{"formula": "Sr2Ag5Sn3", "sg": "Ibam", "case": "(010) surface", "xc": "r²SCAN", "specific surface energy [J/m2]": 0.70}
{"formula": "CsNi9In2Sn5", "sg": "P-6m2", "xc": "r²SCAN+rVV10", "V/N [Å³ per atom]": 19.2}
{"formula": "Cs2SiSe4", "sg": "C2/m", "xc": "HSEsol", "calculated band-gap energy [eV]": 2.93}
{"formula": "CsNd8Co8Si8", "sg": "Cmmm", "xc": "r²SCAN+rVV10", "heat of formation [eV per atom]": -0.57}
{"formula": "SrCaCu4(121)", "sg": "Imm2", "xc": "GGA-PBEsol", "specific surface energy [J/m2]": 0.81}
{"formula": "Pt3PbSn5", "sg": "Cmce", "xc": "r²SCAN", "density ρ [g/cm3]": 11.13, "formation energy ΔE_cp relative to the most competing phases [meV atom⁻¹]": 39, "energy of cohesion [eV per atom]": 4.41, "total DOS at the Fermi energy [per eV per atom]": 0.34}
{"formula": "Hf32CuC28S8", "sg": "P3m1", "xc": "GGA-PBEsol", "heat of formation [eV per atom]": -1.07}
{"formula": "Y3Ni2RhAs3", "sg": "Cmcm", "xc": "r²SCAN", "elastic shear modulus [GPa]": 51, "Young's modulus [GPa]": 134}
{"formula": "Cu4Zr3Te6", "sg": "C2/m", "xc": "r²SCAN+rVV10", "K_0 [GPa]": 38}
{"formula": "KCa2Ni2Ru4Si2P4", "sg": "I4/mmm", "xc": "r²SCAN", "surface energy weighted by Wulff facet area fractions [J/m2]": 0.82, "percentage of total facet area from the dominant form in the equilibrium morphology [%]": 62, "flatness of the Wulff polyhedron": 3.67, "elongation ratio of the Wulff shape": 1, "sphericity of the Wulff shape": 0.71, "E_f of a 5 nm nanoparticle [eV per atom]": -0.681}
{"formula": "YAg4SnSb2Te8(001)", "sg": "C2/m", "case": "slab: large", "xc": "the study of adsorption in BEEF-vdW (on RPBE's structures)", "BEEF-vdW ensemble uncertainty in the H adsorption energy [eV]": 0.16, "σ(E_ads) of CO from the BEEF-vdW ensemble [eV]": 0.15, "BEEF-vdW error estimate for the adsorption energy of H relative to that of CO [eV]": 0.16}
{"formula": "Mn6Ge", "sg": "C2/m", "xc": "r²SCAN", "K_0 [GPa]": 67}
{"formula": "YScN2", "sg": "Fd-3m", "xc": "r²SCAN", "density ρ [g/cm3]": 5.17, "formation energy ΔE_cp relative to the most competing phases [meV atom⁻¹]": 59, "energy of cohesion [eV per atom]": 6.44}
{"formula": "Tl12Ru12O41", "sg": "I-4m2", "xc": "HSE", "calculated band-gap energy [eV]": 0.29}
{"formula": "GdLu2H3O3", "sg": "I-4m2", "xc": "r²SCAN", "magnetic moment [μB per atom]": 0.00}
{"formula": "Cs2Ba4CuZn4Ge4Si25", "sg": "P1", "xc": "r²SCAN", "K_0 [GPa]": 71}
{"formula": "Ti2WRu5B2(110)", "sg": "P4/mbm", "xc": "r²SCAN", "specific surface energy [J/m2]": 2.88}
{"formula": "B3S4Br", "sg": "P3121", "xc": "r²SCAN", "V/N [Å³ per atom]": 29.9}
{"formula": "Ni23Pt19", "sg": "Cmmm", "xc": "r²SCAN", "remark": "the magnetic order is undecided", "maximum on-site magnetic moment [μ_B]": 1.01, "magnetic polarization J [T]": 0.57, "magnitude of the spin polarisation P at the Fermi energy [%]": 69, "energy of the lowest non-ferromagnetic order relative to the ferromagnetic state [meV per magnetic atom]": 3}
{"formula": "CaBi2O6", "sg": "P321", "xc": "r²SCAN", "K_0 [GPa]": 109}
{"formula": "Sn2TeSe", "sg": "Pmc21", "case": "scheme: MBD-FI, parts: layers", "xc": "HSE06 without dispersion (on r²SCAN+rVV10's structures)", "HSE06 interlayer binding energy without van der Waals correction [meV/Å²]": 10.9}
{"formula": "BaZnSi", "sg": "P63/mmc", "xc": "r²SCAN", "heat of formation [eV per atom]": -0.47}
{"formula": "Ca2Ta3C5", "sg": "P2/m", "xc": "r²SCAN", "magnetic moment [μB per atom]": 0.00}
{"formula": "Lu4O2NH5", "sg": "P-42m", "xc": "r²SCAN", "magnetic moment [μB per atom]": 0.00}